Simulation summary

1. In3Ga2As4Sb in R3m, (11-20) surface, 6.4 Å film: LDA valence band maximum below the vacuum level 5.1 eV
2. KIBr2 in R-3m, (10-10) surface, 9.1 Å film: N12 valence band maximum below the vacuum level 5.7 eV
3. SrAu2SiSe4 (010) surface in I222, 19.3 Å film: PBEsol valence band maximum below the vacuum level 4.9 eV
4. CsHSe, (100)-cut slab, about 10 Å thick (on the ordered crystal's own axes), with Rb for the outermost Cs: HSE06 valence band maximum below the vacuum level 4.9 eV
5. SrTiF6 (11-20) surface in R-3m, 14.3 Å film: LDA valence band maximum below the vacuum level 9.4 eV
6. RbK5P2 (11-20) surface in P3m1, 5.7 Å film: vdW-DF-cx valence band maximum below the vacuum level 1.0 eV
7. HfZrS2Se2 in C2/m, two-dimensional (2D) nanosheet, 5 layers: rev-vdW-DF2 valence band maximum below the vacuum level 6.0 eV
8. ZrTeSe4 in C2/m, two-dimensional (2D) nanosheet, 2 layers: TM valence band maximum below the vacuum level 5.6 eV
9. Hf2TiS2Se4 in C2/m, two-dimensional (2D) nanosheet, 2 layers: r2SCAN+D3(BJ) valence band maximum below the vacuum level 5.8 eV
10. ScBi2SbSe6, sheet: HSE06 (remark: doubtful) valence band maximum below the vacuum level 6.1 eV
11. RaCd2Sb2 (11-20) surface in P-3m1, 12.0 Å film: r2SCAN valence band maximum below the vacuum level 3.8 eV
12. MgHgS2 in Pmc21, (010) surface, 14.0 Å film: HSEsol valence band maximum below the vacuum level 6.9 eV
13. AlCl3 in R-3, two-dimensional (2D) nanosheet, 2 layers: optB88-vdW valence band maximum below the vacuum level 8.2 eV
14. In4AlAs3Sb2 (010) surface in Cm, 8.7 Å film: PBEsol valence band maximum below the vacuum level 4.9 eV
15. In3Al2NP4 (010) surface in Cm, 5.9 Å film: HSE12+SOC valence band maximum below the vacuum level 6.0 eV
16. In2PbF4, neutral V(Pb) center in a sheet, 28-atom cell: HSE06 (remark: doubtful) valence band maximum below the vacuum level 5.3 eV
17. Pb2SeTe (101) surface in P4/nmm, 8.4 Å film: HSE06 valence band maximum below the vacuum level 4.7 eV
18. Mo2SSeTe2 in Cm, two-dimensional (2D) nanosheet, 4 layers: SCAN+rVV10 (remark: doubtful) valence band maximum below the vacuum level 5.3 eV
19. Li2CaAg2P2 (11-20) surface in R-3m, 10.6 Å film: HSE06 valence band maximum below the vacuum level 4.5 eV
20. FrZnI3 in Cmc21, (010) surface, 14.7 Å film: HSE06 valence band maximum below the vacuum level 6.6 eV
21. Tl2CdGeS4 (001) surface in I-42m, 9.7 Å film: HSE06 valence band maximum below the vacuum level 5.8 eV
22. InSb5Te9 in Cm, two-dimensional (2D) nanosheet, 2 layers: rVV10 (remark: doubtful) valence band maximum below the vacuum level 5.1 eV
23. InGaTe2 in P3m1, two-dimensional (2D) nanosheet, 2 layers: HSEsol (remark: doubtful: this k-mesh is coarse for a metal) valence band maximum below the vacuum level 5.4 eV
24. α-cristobalite SiO2 in P41212, (001) surface, 12.3 Å film: r2SCAN valence band maximum below the vacuum level 8.3 eV; vs experiment: SiO2 (amorphous): ionisation energy = 9.4 eV
25. CdHgZnSe3 (010) surface in Cm, 6.3 Å film: r2SCAN valence band maximum below the vacuum level 5.8 eV
26. MgLuAlO4 (11-20) surface in R3m, 8.4 Å film: optB88-vdW valence band maximum below the vacuum level 5.5 eV
27. KSnH in P21/m, (010) surface, 6.9 Å film: PBEsol valence band maximum below the vacuum level 2.8 eV
28. CdAlCl4 in P-1, sheet, 2 layers: r2SCAN+D3(BJ) valence band maximum below the vacuum level 6.6 eV
29. Ge2STe (100) surface in P2_1/m, 17.3 Å film: HSEsol+SOC valence band maximum below the vacuum level 4.7 eV
30. RbMoPO5Cl in P4/nmm, (100) surface, 12.9 Å film: HSE06 valence band maximum below the vacuum level 6.7 eV
31. VSn2Se6 in C2/m, sheet, 2 layers: HSE06+D3(BJ) (remark: doubtful: this k-mesh is coarse for a metal) valence band maximum below the vacuum level 6.1 eV
32. Li2TeI6 in R-3, two-dimensional (2D) nanosheet, 2 layers: LDA valence band maximum below the vacuum level 6.5 eV